According to r²SCAN on HSE06 geometries, a technetium-for-aluminum substitution (Tc_Al) in α-Al2O3 (#167) (charge +2, spin 1, about C1 symmetry, nucleus: O with 1 Tc at 1.87 Å and 3 Al at 1.91 to 2.11 Å, 1.87 Å from the atom with the most spin) (remark: the sign means little, as η is near 1) has an e²qQ/h for ¹⁷O of 3.02 MHz.